Compound; Case; Theory; Height of the Mo atom above its initial position at 169.25 fs [angstrom]; Height of the Mo atom above its initial position at 222.58 fs [angstrom]
initially bare Mo(100), then modified (added N: 1.3 per nm²); recoil ejection of Mo from the surface, kick along the outward normal to the Mo atom, which has 9 Mo-Mo and 1 Mo-N bonds to the surface and lies 0.60 Å below the highest atom, 0.79 nm² cell at 0 K, one trajectory after a recoil of 6.792 eV; r2SCAN molecular dynamics; 3.52; 4.01